C4H6N6O6 (space group P-1, #2) was studied in r2SCAN+rVV10, where its N 2p electron count per atom (filled states) equals 2.8 and its mean energy of the filled nitrogen 2p states measured from the valence band edge equals -5.59 eV.
Ca5La (space group P4/mmm, #123) was studied in r2SCAN, where its La 5d electron count per atom (filled states) equals 2.7, its mean energy of the filled lanthanum 5d states measured from the Fermi level equals -0.73 eV, its La 4f electron count per atom (filled states) equals 0.1 and its mean energy of the filled lanthanum 4f states measured from the Fermi level equals -0.39 eV.